First-principles data

With harmonic transition-state theory on RPBE//rev-vdW-DF2, we obtain for the surface reaction Zn(C2H5)2(ads) → Zn(C2H5)(ads) + C2H5(ads) on Ru(0001) at an initial C2H5 coverage of 4.9 nm⁻² (in-plane cell area 1.02 nm²) (remark: the layer has a lower arrangement that the search missed; the search may have missed a lower arrangement of the layer; no saddle, as the path falls straight to the products; may be too fast, as any rise to the separated fragments isn't counted) a common logarithm of the reaction probability per surface collision from the gas phase at 300 °C, layer blocking not included of -15.1. With r2SCAN+rVV10, we obtain for the band of the antisymmetric N-C stretch of CH3 bonded to N (mixed with the rock of CH3 bonded to N; the higher in wavenumber of 2 such; one mode per cell) at the reacting site after the step O-SiMe3* + ZrCp(NMe2)3 → O-Zr(C5H5)(NMe2)2* + SiMe3(NMe2) (earlier: SiMe3(NMe2) binds at O-H and loses NMe2 as HNMe2) on α-cristobalite SiO2(101) with a single-silanol density of 4.9 nm⁻² (in-plane cell area of 1.6 nm²) (remark: the product may have lower forms) a mean bond distance of the stretching bonds of 1.448 Å, a Cartesian interatomic force constant along the bond of 20.2 eV/Å² and a proportion of the band due to the named motion of 75 %. With LAK ΔSCF on r2SCAN geometries, we obtain for a Zn atom (neighbours O at 1.95, 1.96, 1.97 and 2.00 Å; nearest metal In at 3.02 Å; 2.5 Å from the defect) at interstitial H (charge +1; as a hydroxyl; nearest metals Zn at 2.5 Å, In at 2.6 Å, In at 2.6 Å, In at 3.3 Å and Zn at 3.4 Å) in amorphous In-Ga-Zn-O (In:Ga:Zn = 4:1:1) (remark: not checked against measurements; a learned potential made the glass; without the cell's charged background, about 0.2 eV higher per unit of positive charge) a Zn 2p XPS binding energy shift vs. the mean over Zn atoms in the defect-free film of -0.28 eV. With ωB97M-V/SMD//B3LYP-D4, we obtain for the Br2-induced oxidation in water of the In–Sb linkage in an In(OH)2(H2O)–SbH2 cluster representing InSb (multistep oxidation in 1 M etchant with 3 extra explicit solvent waters) (remark: this method missed its lab check; the metal has fewer neighbors than in many solids, so may react far more easily than its film; the metal may hold too few waters; ωB97M-V's barriers on metals are below measured ones) a contribution of the gas-phase electronic energy to Δ‡G at T = 25 °C of 21.5 kJ mol⁻¹, a continuum solvation contribution to the Gibbs energy of activation at 25 °C of -1.0 kJ mol⁻¹, a ZPE correction to the activation free energy at 25 °C of 4.0 kJ mol⁻¹, a thermal enthalpy component of the free energy barrier at 25 °C of -4.3 kJ mol⁻¹ and an entropic contribution (−TΔS‡) to the Gibbs free energy of activation at 25 °C of 8.3 kJ mol⁻¹. With RPBE//rev-vdW-DF2, we obtain for the dissociation of adsorbed SiCl4 into adsorbed SiCl3 and adsorbed Cl on the Si-terminated (10-12) surface of TaSi2 precovered with 7.9 Cl per nm² (in-plane cell area 1.53 nm²) (remark: the layer has a lower arrangement that the search missed; the barrier may be too high, as the path starts above the reactants' lowest state; the surface itself rearranges; counts from the reactant's rearranged layer; the top may be too high, as its layer is in a higher form than the reactant's; may include a further rebuilding of the surface; DFT didn't follow the whole path) a TS energy vs. gas-phase reactant of 3.43 eV and a transition-state energy relative to that on the clean surface, both referenced to the gas phase of 2.42 eV. Calculations on vacancy-assisted chromium migration in tungsten (W) in Pm-3n (occupying the W lattice site, associated with a missing W atom) with PBEsol on r2SCAN geometries (remark: the same calculation in r2SCAN missed its lab check on differences between solutes) yield a Q with thermal equilibrium vacancies of 6.47 eV and an activation energy of diffusion at a fixed vacancy concentration of 2.72 eV. Calculations on As on O's site in bixbyite In2O3 in Ia-3 (net spin 1 μB at charge +2 and 0 μB at charge +1) with r2SCAN meta-GGA (remark: it has rearranged away from the named sites; one charge is never the lowest (negative U); from an extrapolated curve; such barriers missed their lab check, and real ones can be far lower) yield a classical electron capture barrier at charge +2 from the configuration coordinate diagram of 0.00 eV. Calculations on a Ga atom (with a share of the trapped electrons; neighbours O at 1.87, 1.99, 2.00 and 2.07 Å; nearest metal Ga at 2.47 Å; 2.6 Å from the defect) at interstitial H (charge -1; as a hydroxyl; nearest metals Zn at 2.4 Å, In at 2.6 Å, Ga at 2.6 Å, Ga at 2.6 Å and Zn at 2.7 Å) in amorphous In-Ga-Zn-O (In:Ga:Zn = 1:3:6) with r2SCAN ΔSCF (remark: not checked against measurements; a learned potential made the glass; metals trap two of the electrons, and in HSE06 such forms are almost never as stable as charge +1; without the cell's charged background, about 0.2 eV higher per unit of positive charge) yield a Ga 2p XPS binding energy shift vs. the mean over Ga atoms in the defect-free film of -0.36 eV. Calculations on an In atom (bonded to 5 O; 2.51 Å from the defect) at an O vacancy with one H 4.2 Å away (charge +1; as H on metal; the missing O was bonded to 3 In and 1 Zn; the metals nearest to the vacant site are In at 2.0 Å, In at 2.3 Å, In at 2.5 Å, Zn at 2.6 Å and Zn at 2.6 Å) in amorphous In-Zn-O with In:Zn = 1:1 with r2SCAN meta-GGA (remark: such values missed their lab check, which had only other elements; a learned potential made the glass) yield a quadrupole coupling constant C_Q of ¹¹⁵In of 198 MHz and a η (EFG) of 0.74. With PW6B95-D3(BJ)//ωB97X-D3(BJ), we obtain for the gas-phase protolysis Ti(NH2)2CpCl + NH3 → Ti(NH2)3Cp + HCl (remark: the same calculation in ωB97M-V missed its lab check on activation energies; the saddle lies below the separated products; a lower saddle may exist) an activation enthalpy at 298 K relative to the separated reactants on the singlet surface of 96.5 kJ mol⁻¹. Calculations on the reaction Pt(CH3)3(Cp)* → Pt(CH3)2(Cp)* + CH3* on Si-terminated PtSi(011) (axes b < a < c) precovered with 17.7 Pt per nm² (in-plane cell area 1.58 nm²) with harmonic transition-state theory on optB88-vdW//rev-vdW-DF2 (remark: the same calculation in rev-vdW-DF2 missed its lab check on clean surfaces' barriers; an adsorbed state may be short-lived; the barrier may be far too high, as the path may not begin at the reactant's lowest pose; may be too fast, as any rise to the separated fragments isn't counted) yield a log10(k_1/s⁻¹), forward step, T = 200 °C of 3.9, a log10(k_1/s⁻¹), forward step, T = 300 °C of 5.6 and a log10(k_1/s⁻¹), forward step, T = 400 °C of 6.9. With HSE06 on r2SCAN geometries, we obtain for an O atom (bonded to 1 In, 1 Ga and 1 Zn; 3.05 Å from the defect) at interstitial H (charge -1; as H on metal; nearest metals In at 1.8 Å, In at 2.1 Å, Zn at 2.2 Å, Zn at 2.4 Å and Zn at 3.2 Å) in amorphous In-Ga-Zn-O (In:Ga:Zn = 1:1:4) (remark: such values missed their lab check; a learned potential made the glass; usually not the lowest form at this charge) a C_Q(¹⁷O) of 5.30 MHz. With r2SCAN meta-GGA, we obtain for diffusion of the interstitial B in bulk tetragonal WSi2 (remark: this method missed its lab check) a barrier to migration of 1.72 eV. With binary-encounter-Bethe (BEB) theory on Hartree-Fock orbitals with an ωB97M-V threshold, we obtain for gaseous MnEt(CO)4 (name: tetracarbonyl(ethyl)manganese) (remark: not checked against measurements; its ionization threshold is unsure) a σ_ion (total, electron impact, 8 eV) of 0.00298 Å², a σ_ion (total, electron impact, 10 eV) of 0.302 Å², a σ_ion (total, electron impact, 12 eV) of 0.842 Å², a σ_ion (total, electron impact, 15 eV) of 1.80 Å², a σ_ion (total, electron impact, 20 eV) of 4.50 Å² and a σ_ion (total, electron impact, 30 eV) of 10.4 Å². With r2SCAN meta-GGA, we obtain for a nitrogen atom occupying an oxygen lattice site complexed with a strontium atom occupying a hafnium lattice site in HZO (HfZrO4) in Pc (polar orthorhombic phase, Hf and Zr in alternate (001) planes, charge -1, on the O site with 2 Hf at 2.12 to 2.24 Å and 2 Zr at 2.15 to 2.26 Å, atom: Sr with 7 O at 2.30 to 2.87 Å and 1 N at 2.53 Å, part of the defect) a Sr Bader charge q (ground state) of 1.59 e. Calculations on a free-standing [100] nanowire (d = 1.02 nm) of titanium monosilicide (TiSi) in Pnma (36 atoms/cell, cell formula Ti18Si18, 300 K, I ∥ wire axis) with r2SCAN meta-GGA (remark: not checked against measurements; magnetic here, unlike the bulk, perhaps spuriously; functionals differ widely on its moments) yield a conductance in the ballistic limit (Fermi energy shifted by -0.2 eV) of 2.37 G₀, a conductance in the ballistic limit (Fermi energy shifted by -0.1 eV) of 2.14 G₀, a conductance in the ballistic limit (Fermi energy shifted by +0.1 eV) of 1.53 G₀ and a conductance in the ballistic limit (Fermi energy shifted by +0.2 eV) of 1.70 G₀.